Computed values

## Be4MoCr in P-3m1, trigonal
PBE results
net magnetization: 0.00 μB/atom

## Pd3Ni5 in P2/m, monoclinic, +0.75% shear deformation between [100] and [010]
PBEsol results
net magnetization: 0.56 μB/atom